1. YPtGe (space group Pnma), r2SCAN structure, axes b < a < c: r2SCAN+SOC ballistic conductance per area (across the (001) plane) 0.310 ×10¹⁵ S/m², ballistic conductance per area (across the (100) plane) 0.343 ×10¹⁵ S/m², ballistic conductance per area (across the (010) plane) 0.533 ×10¹⁵ S/m², ballistic conductance per area (across the (110) plane) 0.484 ×10¹⁵ S/m², ballistic conductance per area (across the (101) plane) 0.335 ×10¹⁵ S/m², ballistic conductance per area (across the (011) plane) 0.491 ×10¹⁵ S/m²
2. LaAuSn (space group P63mc, hexagonal), r2SCAN-optimized geometry: r2SCAN+SOC (remark: its Fermi surface is small, so slight doping could change this greatly) ballistic conductance per area (across the (0001) plane) 0.0204 ×10¹⁵ S/m², ballistic conductance per area (across the (10-10) plane) 0.0303 ×10¹⁵ S/m², ballistic conductance per area (across the (11-20) plane) 0.0302 ×10¹⁵ S/m², ballistic conductance per area (across the (10-11) plane) 0.0289 ×10¹⁵ S/m²
3. RbGa7 (space group R-3m, rhombohedral), r2SCAN-optimized geometry: r2SCAN+SOC ballistic conductance per area (across the (0001) plane) 0.0524 ×10¹⁵ S/m², ballistic conductance per area (across the (10-10) plane) 0.184 ×10¹⁵ S/m², ballistic conductance per area (across the (11-20) plane) 0.186 ×10¹⁵ S/m², ballistic conductance per area (across the (10-11) plane) 0.180 ×10¹⁵ S/m²
4. D0a NbNi3, r2SCAN cell and atomic positions, with b > c > a: r2SCAN+SOC ballistic conductance per area (across the (111) plane) 0.545 ×10¹⁵ S/m²
5. YAu (space group Cmcm), r2SCAN structure, axes a < c < b: r2SCAN+SOC ballistic conductance per area (across the (001) plane) 0.378 ×10¹⁵ S/m², ballistic conductance per area (across the (100) plane) 0.445 ×10¹⁵ S/m², ballistic conductance per area (across the (010) plane) 0.364 ×10¹⁵ S/m², ballistic conductance per area (across the (110) plane) 0.450 ×10¹⁵ S/m², ballistic conductance per area (across the (101) plane) 0.467 ×10¹⁵ S/m², ballistic conductance per area (across the (011) plane) 0.377 ×10¹⁵ S/m²
6. Au3In (space group Pmmn, orthorhombic), a < b setting: RPBE (remark: not checked against measurements) ballistic conductance per area (across the (111) plane) 0.784 ×10¹⁵ S/m², ballistic conductance per area (mean over all planes) 0.776 ×10¹⁵ S/m²
7. Li2AgSn (space group Fm-3m, cubic), r2SCAN-optimized geometry: HSE (remark: the lattice has imaginary phonons at 295 K in one or more functionals) ballistic conductance per area (across the (001) plane) 0.671 ×10¹⁵ S/m², ballistic conductance per area (across the (110) plane) 0.703 ×10¹⁵ S/m², ballistic conductance per area (across the (111) plane) 0.713 ×10¹⁵ S/m²
8. YRh3B2 (space group P6/mmm, hexagonal), r2SCAN-optimized geometry: LAK ballistic conductance per area (across the (0001) plane) 0.978 ×10¹⁵ S/m², ballistic conductance per area (across the (10-10) plane) 0.335 ×10¹⁵ S/m², ballistic conductance per area (across the (11-20) plane) 0.339 ×10¹⁵ S/m², ballistic conductance per area (across the (10-11) plane) 0.836 ×10¹⁵ S/m²